{"formula": "Cu2 Hf1 Se3", "sg": "C2/m", "case": "substitutional aluminum on the hafnium site, at the chemical potential limit most favorable to the defect", "xc": "r2SCAN with HSE06 band edges", "remark": "further charges may be stable", "formation energy E_f of the defect with charge -1 for a Fermi level at the top of the valence band [eV]": 1.40}
{"formula": "Hg4 Mg1 Se5", "sg": "I-4m2", "case": "vacant mercury site, 4e site (0, 0, 0.2)", "xc": "HSE06", "E(4+/2+) - E_VBM [eV]": 0.22, "E_CBM - E(4+/2+) [eV]": 0.20}
{"formula": "rhombohedral LAO", "case": "complex formed by substitutional calcium on the lanthanum site and a vacant aluminum site", "xc": "PBE0", "E_bind (Ca_La⁻ + Vac_Al³⁻ -> (Ca_La–Vac_Al)⁴⁻, isolated defects minus complex) [eV]": -0.43}
{"formula": "Cu2 Ge1 Se4 Sr1", "sg": "Ama2", "case": "substitutional nitrogen on the selenium site, Wyck. 4b, frac. coords. 0.25 0.05 0.25", "xc": "r2SCAN with HSE06 band edges", "remark": "further charges may be stable", "no. of unpaired e⁻ (charge 0)": 1, "no. of unpaired e⁻ (charge -1)": 0.00}